First-principles data

Calculations on Co on Ti's site in anatase TiO2 [I41/amd] (charge +1, spin 1, about Cs symmetry, nucleus: Ti with 6 O at 1.94 to 2.00 Å, 3.01 Å from the atom with the most spin) with r²SCAN on HSE06 geometries (remark: not checked against measurements; a lower, rearranged state exists) yield a quadrupole coupling eQVzz/h of ⁴⁷Ti of 7.76 MHz.
Calculations on the La–Ti complex (La(Zr)–Ti(Hf)) in ordered Hf₀.₅Zr₀.₅O₂ [Pc] (polar orthorhombic phase, Hf and Zr in alternate (001) planes, charge 0, spin 1/2, about C1 symmetry, nucleus: Ti with 7 O at 1.82 to 2.59 Å, part of the defect, 2.59 Å from the atom with the most spin) with HSE06 (remark: not checked against measurements; a lower, rearranged state exists) yield a quadrupole coupling eQVzz/h of ⁴⁷Ti of -23.9 MHz and a field-gradient asymmetry η of 0.68.
With DD-PBE0 on HSE06 geometries, we obtain for the Mg–Ti complex (Mg(Zr)–Ti(Zr)) in monoclinic zirconium dioxide [P2₁/c] (charge -1, spin 1/2, about C1 symmetry, nucleus: Ti with 7 O at 1.78 to 2.51 Å, part of the defect, 4.22 Å from the atom with the most spin) (remark: not checked against measurements; this charge is never the stable one) a quadrupole coupling eQVzz/h of ⁴⁷Ti of 21.1 MHz.
Calculations on the F–Mg complex (F(O)–Mg(Ti)) in tetragonal STO [I4/mcm] (charge 0, spin 1/2, on the O site with 4 Sr and 2 Ti at a mean 2.49 Å, about C1 symmetry, nucleus: Ti with 6 O at 1.85 to 2.09 Å, 2.02 Å from the atom with the most spin) with r²SCAN on HSE06 geometries (remark: this charge is never the stable one; some of the distortion may be the host's own) yield a quadrupole coupling eQVzz/h of ⁴⁷Ti of 17.1 MHz and a net spin on the atom (in its Voronoi cell) of -0.030 electrons.